DFT-r2SCAN gives orthorhombic La2MgO2Se2 [Ibam, no. 72] a bulk modulus of 54 GPa.